First-principles data

We ran r2SCAN molecular dynamics on the recoil ejection of N from the surface of initially bare Mo(110), then modified (added N: 14.3 per nm²) (kick along the outward normal to the N atom, which has 2 N-Mo bonds to the surface and is outermost, 0.84 nm² cell at 0 K, one trajectory after a recoil of 8.372 eV) and found that its instantaneous Ek of N in the surface-normal direction at 5.23 fs is 6.34 eV, its instantaneous Ek of N in the surface-normal direction at 11.66 fs is 3.81 eV, its instantaneous Ek of N in the surface-normal direction at 19.66 fs is 2.44 eV, its instantaneous Ek of N in the surface-normal direction at 29.15 fs is 1.62 eV, its instantaneous Ek of N in the surface-normal direction at 39.94 fs is 1.15 eV and its instantaneous Ek of N in the surface-normal direction at 53.88 fs is 0.85 eV.